First-principles data

formula & system & theory & remark & 0 K dissociation energy [eV] \\
\hline
the gas-phase dissociation SnO(OH)⁻ → Sn(OH) + O⁻ & - & ωB97M-V//ωB97X-D3(BJ) & not checked against measurements & 4.79 \\
gas-phase dissociation GeMe3(NHtBu)⁺ → GeMe2(NHtBu) + CH3⁺ & - & ωB97M-V//ωB97X-D3(BJ) & not checked against measurements & 5.52 \\
the gas-phase dissociation CH2FCF3⁺ → CF3CHF⁺ + H & parent molecule: 1,1,1,2-tetrafluoroethane & ωB97M-V//ωB97X-D3(BJ) & not checked against measurements & 1.93 \\
fragmentation of gaseous IrHCl⁺ to IrCl⁺ and a neutral H atom & - & ωB97M-V//ωB97X-D3(BJ) & not checked against measurements & 2.79 \\
fragmentation of gaseous HCOOH⁺ to HOCO⁺ and a neutral H atom & parent molecule: formic acid & ωB97M-V//ωB97X-D3(BJ) & not checked against measurements & 1.06 \\
gas-phase dissociation Mg(NHMe)2⁻ → Mg(NHMe)⁻ + NHMe & - & ωB97M-V//ωB97X-D3(BJ) & not checked against measurements & 2.27 \\
the gas-phase dissociation CHBrI2⁺ (rearranged) → CBrI2⁺ + H & - & ωB97M-V//ωB97X-D3(BJ) & not checked against measurements & 2.37 \\
gas-phase dissociation AsCl2(OEt)⁺ → AsCl(OEt) + Cl⁺ & - & ωB97M-V//ωB97X-D3(BJ) & not checked against measurements; the ion is at best metastable & 6.53 \\
the gas-phase dissociation Si(NH2)(NMe2)⁺ → Si(NH2) + NMe2⁺ & - & ωB97M-V//ωB97X-D3(BJ) & not checked against measurements; a ground state's spin is unsure; the ion is taken intact, though it has a lower isomer & 4.63 \\
reaction CClI$_{3}$⁺(g, rearranged) → CI$_{3}$(g) + Cl⁺(g) & - & ωB97M-V//ωB97X-D3(BJ) & not checked against measurements & 6.74 \\
AlFCl$_{2}$⁺ → Cl⁺ + AlFCl in the gas phase & - & ωB97M-V//ωB97X-D3(BJ) & not checked against measurements & 6.37 \\
gas-phase dissociation B(CH2Ph)Cl2⁻ → BCl2⁻ + CH2Ph & - & ωB97M-V//ωB97X-D3(BJ) & not checked against measurements & 2.82 \\
gas-phase dissociation ZnEt(NEt2)⁺ → Zn(NEt2)⁺ + C2H5 & - & ωB97M-V//ωB97X-D3(BJ) & not checked against measurements & 3.01 \\
gas-phase dissociation AlMe2(dmae)⁺ → AlMe2 + dmae⁺ (rearranged) & dmae: 2-dimethylaminoethoxo & ωB97M-V//ωB97X-D3(BJ) & not checked against measurements & 2.77 \\
the gas-phase dissociation PhPO3H2⁺ → C6H6O3P (SMILES [O]P(=O)(O)c1ccccc1) + H⁺ & parent molecule: phenylphosphonic acid & ωB97M-V//ωB97X-D3(BJ) & not checked against measurements & 9.10 \\
gas-phase dissociation C6H5Br⁺ → C6H4Br (SMILES Brc1[c]cccc1) + H⁺ & parent molecule: bromobenzene & ωB97M-V//ωB97X-D3(BJ) & not checked against measurements & 9.50 \\
reaction GeH$_{2}$I$_{2}$⁺(g, rearranged) → GeH$_{2}$I(g) + I⁺(g) & - & ωB97M-V//ωB97X-D3(BJ) & not checked against measurements & 3.76 \\
the gas-phase dissociation CO(OH)2⁺ → HOCO⁺ + OH & parent molecule: carbonic acid & ωB97M-V//ωB97X-D3(BJ) & not checked against measurements & 1.71 \\
gas-phase dissociation PCl2(OiPr)⁻ → PCl2⁻ + OiPr & - & ωB97M-V//ωB97X-D3(BJ) & not checked against measurements & 3.01 \\
gas-phase fragmentation of the CoCl$_{2}$(AsH$_{3}$)⁻ anion to CoCl(AsH$_{3}$)⁻ and atomic chlorine & - & ωB97M-V//ωB97X-D3(BJ) & not checked against measurements; a ground state's spin is unsure; spin-contaminated & 5.15 \\
gas-phase dissociation GaMe2Br⁺ → GaMeBr⁺ + CH3 & - & ωB97M-V//ωB97X-D3(BJ) & not checked against measurements & 0.71 \\
Cu⁻ + S dissociation channel of gas-phase CuS⁻ & - & ωB97M-V//ωB97X-D3(BJ) & not checked against measurements & 3.78 \\
dissociation of rearranged Ge(O)H⁺ into GeO⁺ and H in the gas phase & - & ωB97M-V//ωB97X-D3(BJ) & not checked against measurements & 5.89 \\
gas-phase dissociation SeH(NHMe)⁻ (in loosely held pieces) → SeH + NHMe⁻ & - & ωB97M-V//ωB97X-D3(BJ) & not checked against measurements & 2.13 \\